At the r2SCAN level, an O atom (bonded to 2 In and 1 Ga; 3.16 Å from the defect) at an O vacancy holding one H (charge -1; as H on metal; the missing O was bonded to 3 In and 1 Zn; nearest metals In at 1.9 Å, Zn at 2.2 Å, In at 2.3 Å, In at 2.5 Å and Ga at 3.2 Å) in amorphous 4:1:1 indium-gallium-zinc oxide (remark: such values missed their lab check; a learned potential made the glass; it may ionize in a larger cell; metals trap two of the electrons, and in HSE06 such forms are almost never as stable as charge +1) shows a quadrupole coupling C_Q of ¹⁷O of 4.06 MHz and a field-gradient asymmetry η of 0.27.